First-principles data

| compound | symmetry | system | functional | remark | result |
|---|---|---|---|---|---|
| AgAl4Cu11 | P-4m2 | - | EAM (force field) | doubtful: it relaxed to a cell whose proportions differ from the given one's by over 8% | G_H 24.93 GPa; E_VRH 69.18 GPa; elastic tensor component C11 125.1 GPa; elastic tensor component C12 81.56 GPa; elastic tensor component C13 98.66 GPa; elastic tensor component C33 115.0 GPa |
| O6PbSnSrTi | I-4 | - | r2SCAN meta-GGA | - | theoretical E_gap 3.31 eV |
| W2Mo2GeSi7 | P4mm | - | r2SCAN meta-GGA | - | average volume per atom 13.6 Å³ per atom |
| AlC2Mn6Ni | P4/mmm | - | PET-OMat-S (machine-learned potential) | without LO-TO splitting | highest optical phonon frequency at Γ 732 cm⁻¹ |
| InO3Sc | R32 | +2% biaxial strain in the (0001) plane, other dimensions held | PBE0 | - | theoretical E_gap 4.88 eV |
| Mo3ReS8 | Imm2 | +1.5% uniaxial strain along [100] | PBE+D3(BJ) | - | average volume per atom 17.3 Å³ per atom |
| In4SSeTe2 | P3m1 | -1.5% biaxial strain in the (0001) plane | PBE+D3(BJ) | - | average volume per atom 31.0 Å³ per atom |
| H3LuO3 | P63 | +3% biaxial strain in the (11-20) plane, other dimensions held | GGA-PBEsol | doubtful: a control may not isolate what it is meant to, or may not be quite as described | CBM effective mass 0.46 mₑ |
| Cu9NiPt2 | P4/mmm | - | rSCAN | doubtful | electronic DOS in a window of about ±0.4 eV centered on the Fermi energy 0.431 states/eV per atom |
| AlGa4NSb4 | Cm | - | DFT-LDA | - | electronic DOS in a window of about ±0.2 eV centered on the Fermi energy 0.086 states/eV per atom |
| Ag2AlGaO4 | P-3m1 | - | MACE-MPA-0 (machine-learned potential) | - | bulk modulus 148 GPa |
| Cd2Zn3S4Se | R3m | - | GGA-PBEsol | - | hole conductivity effective mass (directional harmonic mean) 0.351 mₑ |
| lead iodide | - | free-standing 2D crystal | DFT-LDA | - | CBM effective mass 0.23 mₑ |
| lutetium monotelluride | Fm-3m | on the lattice of LaTe | GGA-PBE | without LO-TO splitting | highest optical phonon frequency at Γ 92 cm⁻¹ |
| C3NTi4 | Pm-3m | +1.5% uniaxial strain along [001] | DFT-LDA | - | electronic DOS in a window of about ±0.2 eV centered on the Fermi energy 0.218 states/eV per atom; strain energy per atom 3.577 meV atom⁻¹; uniaxial stress σ (positive in tension) 7.868 GPa |
| Na2CaZnF6 | P4/mmm | - | GGA-PBEsol | - | CBM effective mass 0.58 mₑ |